Computed values

Crystal & Symmetry & System & Functional & Remark & Result \\
\hline
HfZnN$_{2}$ & No. 43 & - & r2SCANh & - & onset energy of strong light absorption (abs. coeff. 10/μm) 4.520 eV; R at 589 nm 18.39 %; n at 589 nm 2.502; imaginary part of the refractive index at 589 nm 0.000; n at 193 nm 2.784; imaginary part of the refractive index at 193 nm 1.698 \\
MgC2 & P42/mnm & (110) surface, 8.3 Å film & MGGAC & - & EA 3.42 eV \\
Pd$_{9}$TaMg$_{2}$ & No. 123 & - & r²SCAN & - & length of lattice vector a 3.927 angstrom; lattice parameter c 11.85 angstrom; ρ$_{calc}$ 10.79 g/cc; mean nearest-neighbour distance 2.750 angstrom; mean interatomic distance between magnesium and its 12 nearest neighbouring atoms 2.799 angstrom \\
Pt$_{4}$Fe & No. 87 & - & GGA-PBEsol & - & density of states within about 0.2 eV of the Fermi energy 1.297 states/eV per atom; degree of spin polarisation around E$_{F}$ -12.66 %; largest on-site spin moment 3.100 μB \\
CdCaPH(11$\bar{2}$0) & No. 186 & 8.4 Å thick & PET-MAD-S 1.6 (machine-learned potential) & - & specific surface energy 0.75 J m⁻² \\
NbTa$_{4}$C$_{4}$ & No. 87 & substitutional sulfur impurity at the carbon site, 1/16 substitution & r²SCAN & - & length of lattice vector a 7.052 angstrom; lattice parameter c 4.499 angstrom; average distance from the impurity site to the 6 nearest atoms 2.421 angstrom; change in cell volume per atom 2.234 % \\
ordered PdIn$_{0.75}$Al$_{0.25}$ & No. 123 & - & r²SCAN & - & length of lattice vector a 3.141 angstrom; lattice parameter c 13.49 angstrom \\
Zn$_{5}$HgS$_{3}$Te$_{3}$ & No. 156 & neutral zinc-on-tellurium antisite (site 2 of 3), simulation box of 36 atoms & TASK & doubtful: the moment doesn't fit the electron count, so bands are partly filled on this k-mesh & cell spin magnetic moment 1.329 μB; largest on-site spin moment 0.164 μB \\
K2HF & R-3m & - & GGA-PBEsol & - & m$_{h}$* (harmonic average over directions) 4.054 m0; polycrystalline shear modulus in the Voigt-Reuss-Hill approximation 14.32 GPa; E$_{VRH}$ 35.39 GPa; elastic stiffness coefficient c$_{11}$ 40.90 GPa; elastic stiffness coefficient c$_{12}$ 11.98 GPa \\
TaTi$_{2}$B$_{6}$ & No. 162 & neutral missing tantalum atom, simulation box of 54 atoms & optB88-vdW & - & density of states within about 0.4 eV of the Fermi energy 0.176 states/eV per atom \\
W$_{3}$Zr$_{3}$C$_{5}$ & No. 8 & substitutional hafnium impurity at the zirconium site (site 1 of 2), with 11.1% hafnium & r²SCAN & - & density of states within about 0.4 eV of the Fermi energy 0.354 states/eV per atom \\
ordered Rb$_{2}$S$_{0.5}$Se$_{0.5}$ & No. 166 & substitutional strontium impurity at the rubidium site (10-fold site), 1/16 substitution & GGA-PBEsol & doubtful & cell spin magnetic moment 0.250 μB; largest on-site spin moment 0.024 μB \\
Sn$_{6}$GeSi$_{5}$ & No. 6 & substitutional aluminum impurity at the silicon site (site 3 of 5), 1/10 substitution & r²SCAN & - & length of lattice vector a 7.412 angstrom; lattice parameter b 4.250 angstrom; lattice parameter c 10.51 angstrom; average distance from the impurity site to the 4 nearest atoms 2.546 angstrom; change in cell volume per atom 0.755 % \\
BaSrSbCl & R3m & - & GGA-PBEsol & - & bulk elastic modulus 23 GPa \\
CoZrGe(001) & No. 62 & 7.1 Å thick & r²SCAN & - & work function Φ 3.48 eV \\
Be2SnSiSbAs3 & P1 & - & PET-MAD-S 1.6 (machine-learned potential) & - & E$_{f}$ -0.17 eV/atom \\
Fe$_{3}$W$_{2}$P(10$\bar{1}$0) & No. 194 & 4.1 Å thick & HSE & doubtful: it includes the strain energy of another functional's geometry & specific surface energy 2.96 J m⁻² \\
Nb$_{2}$WTi$_{2}$C$_{5}$ & No. 160 & substitutional tin impurity at the niobium site (site 2 of 2), 1/8 substitution & r²SCAN & doubtful: the cells may differ in a second way, such as a distortion that only some of them made, so their differences needn't come from the stated change & density of states within about 0.4 eV of the Fermi energy 0.296 states/eV per atom \\
In$_{2}$AgNaTe$_{4}$ & No. 82 & substitutional zinc impurity at the silver site, 1/4 substitution & r2SCAN+rVV10+SOC & doubtful: it includes the strain energy of another functional's geometry & energy of substitution 0.27 eV \\
Ga$_{3}$Na$_{2}$KTe$_{6}$ & No. 12 & - & DFT-LDA & - & density of states within about 0.4 eV of the Fermi energy 0.403 states/eV per atom \\
CuWTi(100) & No. 129 & 7.8 Å thick & PET-OMat-S (machine-learned potential) & - & specific surface energy 2.64 J m⁻² \\
CuSnAsS4 & Imma & - & PBE0 & - & calculated widest band gap in the vicinity of the Fermi level 1.289 eV; calculated ε(lowest unoccupied) − ε(highest occupied) 1.289 eV \\
ordered Ba$_{0.5}$Sr$_{0.5}$AgP & No. 164 & substitutional germanium impurity at the phosphorus site, 1/8 substitution & r2SCAN+rVV10 & doubtful & cell spin magnetic moment 0.467 μB; largest on-site spin moment 0.081 μB \\
Al$_{3}$Sc$_{4}$N$_{7}$ & No. 8 & substitutional oxygen impurity at the nitrogen site (site 4 of 7), 1/21 substitution & GGA-PBEsol & doubtful & energy of substitution -2.83 eV \\
La2PdZn & P21/m & (110) surface, 10.6 Å film & BLYP & - & density of states within about 0.2 eV of the Fermi energy 1.148 states/eV per atom \\
GaIr$_{2}$LaGe & No. 129 & neutral gallium self-interstitial, pure-element reservoirs, 30-atom supercell & HSE & doubtful: it includes the strain energy of another functional's geometry & defect formation enthalpy ΔH$_{f}$ 2.58 eV \\
Mo$_{2}$P$_{3}$ & No. 187 & neutral phosphorus self-interstitial, simulation box of 35 atoms & r²SCAN & doubtful: the result may have an error that comes from the set-up or the analysis & maximum host-atom displacement 1.859 angstrom \\
Na2CdSnO4 & P2/m & neutral Sn-on-Cd antisite, 32-atom cell, from the pure elements & HSE & doubtful: it includes the strain energy of another functional's geometry & defect formation enthalpy ΔH$_{f}$ 1.82 eV \\
RuCo6Zn & P4/mmm & - & SCAN+rVV10 & - & density of states within about 0.4 eV of the Fermi energy 0.692 states/eV per atom; degree of spin polarisation around E$_{F}$ -21.95 %; largest on-site spin moment 1.871 μB \\
RhIr$_{2}$(001) & No. 71 & 16.2 Å thick & optB86b-vdW & - & work function Φ 5.09 eV \\
Pd$_{2}$Cr$_{3}$V$_{3}$ & No. 155 & - & SevenNet-0 (machine-learned potential) & - & bulk elastic modulus 207 GPa \\
Au$_{4}$Hf$_{3}$ & No. 139 & - & HSE & - & density of states within about 0.4 eV of the Fermi energy 0.295 states/eV per atom \\